gas-phase reaction MoO2(acac)2 + C6H5OH → MoO2(OC6H5)(acac) + Hacac, second reactant: a molecular model of a phenolic hydroxyl; surface modeled: an oxidised carbon mask, or a resist; Hacac: acetylacetone (enol), acac: acetylacetonate by ωB97X-D3(BJ) -> Mo-O distance (new bond in the first product) 1.90 Å, Mo-O Mayer bond order (new bond in the first product) 0.86, Hirshfeld charge on the Mo in the first product 0.96 e, H-O distance (new bond in the second product) 1.01 Å, H-O Mayer bond order (new bond in the second product) 0.86